Simulation summary

ZrSiO4 in I41/amd, N on O's site, charge +2, spin 1/2, about C1 symmetry, nucleus: Zr with 7 O at 2.02 to 2.45 Å and 1 N at 2.21 Å, 2.21 Å from the atom with the most spin | PBEsol on HSE06 geometries (remark: a lower, rearranged state exists; the isotropic part is numerically unsure by about 3 MHz; the isotropic part lacks core polarization) | isotropic ⁹¹Zr hyperfine coupling a 5.22 MHz
rhombohedral BaTiO3, Cd(Ti) | DD-RSH-CAM (remark: a further charge may be stable) | highest stable charge 0.00 e | lowest stable charge -2 e
Zn2SnO4 in P4122, tetragonal, N(i) | DD-RSH-CAM | distance from the N atom to its nearest neighbour, O (charge +3) 1.22 Å | distance from the N atom to its nearest neighbour, O (charge +2) 1.30 Å | distance from the N atom to its nearest neighbour, O (charge +1) 1.19 Å | distance from the N atom to its nearest neighbour, O (charge 0) 1.31 Å | distance from the N atom to its nearest neighbour, O (charge -1) 1.44 Å
clean (110) face of GaAs, reaction GeH4(g) → GeH3* + H* (dissociative adsorption; GeH3 goes to the Ga atom and H to the As atom) at two bonded surface atoms (bare Ga and bare As), surface supercell of 1.35 nm² | r2SCAN+rVV10 (remark: not checked against measurements) | adsorption energy before reaction (negative if bound) -0.37 eV | reaction energy (from the separated reactants to the product) -0.05 eV | reaction energy (from the separated reactants to the product, at the best site found) -0.75 eV
V2AlC in P63/mmc, hexagonal, Pd(i) diffusion | RPBE on r2SCAN geometries (remark: not checked against measurements) | migration barrier (within the (001) plane) 0.41 eV | upper bound on the migration barrier (in all three dimensions) 8.78 eV | solution energy at the highest saddle (against bulk Pd) 2.32 eV
Si(110) with a single hydrogen atom chemisorbed on each first-layer silicon atom, etch step (*Si)(*SiH)2Si• + Br2(g) → (*Si)(*SiH)2SiBr + Br(g) (the dangling bond taking Br from Br2), in-plane cell area of 1.25 nm² | r2SCAN+rVV10 (remark: not checked against measurements; without the halogen atom's spin-orbit coupling) | reaction energy (from the separated reactants to the separated products) -1.42 eV | reaction energy (from the separated reactants to the adsorbed products, before desorption) -1.92 eV
aqueous Hf(OH)3-OHf(OH)3 + HF2⁻ reaction (Hf–O cleavage, HfO2 cluster model), with 3 extra explicit water molecules and 1 M etchant, route where the new group first attaches to the metal | PBE0-D3(BJ)/SMD//B3LYP-D4 (remark: this method missed its lab check; the change with temperature is unreliable; the metal has fewer neighbors than in many solids, so may react far more easily than its film; the metal may hold too few waters; ωB97M-V's barriers on metals are below measured ones; forms with a further bridge, which can be much lower, were left out) | log10 of the Eyring rate per bond in s⁻¹ (80 °C, 1 mol/L of etchant) 4.7
one F atom on isolated single-layer graphene with a 6-atom vacancy of one ring | r2SCAN+rVV10 (remark: not checked against measurements; roughly relaxed, and needn't be a minimum or a saddle) | energy relative to the free atom (held at the neck of the widest channel) -1.19 eV